First-principles data

HSE06 ΔSCF on r2SCAN+rVV10 geometries run on clean (-111) face of HfO₂ in the monoclinic phase, F atom (bonded to Cl, and to Hf of the surface; F-Cl 1.85 Å, F-surface Hf 2.29 Å) of intact adsorbed ClF3, adsorbed at a surface density of 0.76 × 10¹⁴ per cm² (remark: not checked against measurements; at best metastable, as a reacted form is lower; less sure, as electrons probably drifted into a level that the hole pulls down) finished: F 1s core-electron binding energy shift (ΔCEBE) from F attached to Cl by a bond of 1.71 Å in gaseous ClF₃ = -1.80 eV
r2SCAN+rVV10 run on hydroxylated α-cristobalite SiO₂(101) (single silanols, 4.9 OH/nm²), C atom (bonded to H, 2 C and Y; one of 12 alike) of intact adsorbed Y(EtCp)3, adsorbed at a surface density of 0.61 × 10¹⁴ per cm² finished: interatomic distance between bonded C and H atoms = 1.08 Å, shortest C-C bond distance = 1.41 Å, largest bonded C–C distance = 1.42 Å, interatomic distance between bonded C and Y atoms = 2.68 Å, z − z(top heavy atom of the adsorbate-free surface) = 2.7 Å